Simulation summary

compound	symmetry	system	method	remark	result
MnCo3Al4	P4/mmm, #123	(110) facet, slab thickness = 6.0 Å	DFT-PBEsol	-	surface energy 2.36 J/m²
YMnGe	-	(001)-oriented film, ~14 Å thick, indexed on the ordered crystal's axes, outermost Y replaced by Mg	DFT-HSE06	-	mean density of states in a window of roughly ±0.2 eV centred on EF 0.286 states/eV per atom; DOS spin polarization near EF -54.40 %; largest atomic spin magnetic moment 3.929 μB
PdP2S6	C2, #5	2D sheet, layer count 1	rVV10	-	ΔEf -0.22 eV per atom
La2Ag3InAl4	P-4m2, #115	-	DFT-PBEsol	-	mean density of states in a window of roughly ±0.4 eV centred on EF 0.474 states/eV per atom
Sn3S2Se4	C2/m, #12	2D sheet, 2 ML	r2SCAN+D3(BJ)	-	cleavage energy Ecl 0.29 J/m²
SrMgPt2Sn	I-4m2, #119	(100) facet, slab thickness = 6.5 Å	DFT-HSE06	doubtful: it includes the strain energy of another functional's geometry	surface energy 0.97 J/m²
TiW2NbO8	Cmmm, #65	(100) facet, slab thickness = 10.1 Å	HISS+SOC	-	vacuum work function 3.83 eV
Ni2AuIn4	R-3m, #166	(10-11) facet, slab thickness = 3.6 Å	PET-OMat-S (machine-learned potential)	-	surface energy 0.65 J/m²